S1 Se1 Zr1 (space group C2/m, monoclinic) by HSE06 => calculated smallest direct gap 1.265 eV
O3 Ti1 (space group P6$_3$22, hexagonal), on the lattice of IrO3 by PBEsol+SOC (remark: doubtful: the run may have ended in a false, metastable or unconverged electronic or spin state) => density of states within about 0.2 eV of the Fermi level 1.584 states/eV per atom, largest spin moment on one atom 0.000 μB
Zn4InGaO7 (space group P63/mmc), +2.4% biaxial strain in the (0001) plane by r2SCAN => lowest optical phonon at the zone centre (negative if imaginary) 27.06 cm⁻¹, mean electronic relative permittivity 4.212, long-wavelength refractive index (mean over directions) 2.052
ZrGeO$_4$ (zirconium orthogermanate) (space group I4$_1$/amd, tetragonal), -0.5% biaxial strain in the (001) plane by r2SCAN+rVV10 => calculated smallest direct gap 5.106 eV